Simulation summary

We ran r2SCAN on a neutral P vacancy (site 1 of 5) in B6P5As (Cm) (24-atom cell) (remark: doubtful) and found that its largest spin moment on one atom is 0.338 μB.

We ran r2SCAN on Y6Mn2Al2PS13 (P1, #1) (remark: not the ground state) and found that its largest spin moment on one atom is 4.158 μB.

We ran HSE06 on TmBi2O4Cl (P4/mmm, #123) and found that its largest spin moment on one atom is 1.946 μB.

When hexagonal GdInO3 is calculated with SCAN+rVV10, the largest spin moment on one atom is 6.833 μB.

We ran SCAN+rVV10 on CsTiTe2 (C2/c) and found that its largest spin moment on one atom is 0.942 μB.

We ran PBEsol on the (110) surface of NpTe (Fm-3m) (12.9 Å film) and found that its largest spin moment on one atom is 4.078 μB.

When a sheet of NpSeO5 is calculated with PBEsol (remark: doubtful), the largest spin moment on one atom is 0.767 μB.

We ran r2SCANh on NaMnCl3 (R-3, #148) and found that its largest spin moment on one atom is 4.555 μB.

When the (10-11) surface of MgMn2F6 (R-3) (9.2 Å film) is calculated with LDA+U, the largest spin moment on one atom is 4.552 μB.

We ran r2SCAN on P substituting for O (PO) (3-fold site) in YSeO3F (P21/c, #14) (1/12 substitution) (remark: doubtful: the result may have an error that comes from the set-up or the analysis) and found that its largest spin moment on one atom is 0.418 μB.

We ran r2SCAN on S substituting for Cl (SCl) in Cs2PuCl6 (P-3m1, #164) (1/18 substitution) (remark: doubtful: the cells may be in different spin or electronic states, so their differences needn't come from the stated change) and found that its largest spin moment on one atom is 4.102 μB.

We ran r2SCAN+rVV10 on ReSi11N16 (P1, #1) and found that its largest spin moment on one atom is 0.479 μB.